Calculated properties

Task: estimate the RPBE result for the Σ5 (310)[001] symmetric tilt grain boundary in fcc Cu (uniaxial strain along the GB normal at 0 K with no lateral strain, 40-site bicrystal supercell, shortest dimension 3.6 Å, 12 Å between GBs, E_cut = 450 eV, zero strain at the clean bicrystal length, positive in tension).
Answer: normal stress σ_n (ε = 15.75%) 12.6 GPa